Ta$_5$Zr (Cmmm, #65) | r2SCAN meta-GGA | ε$_1$ at 633 nm: -6.7 | dielectric loss factor ε″ at 633 nm wavelength: 7.4